Simulation summary

Crystal & System & Functional & Paramagnet's largest lasting local moment along one axis by DMFT [μB] & Largest instantaneous local moment along one axis by DMFT [μB] \\
\hline
cryolite-type Na$_3$CrF$_6$ & double counting: following, kelvin: 600 & PBEsol+DMFT at 600 K, paramagnetic & 2.9 & 3.02 \\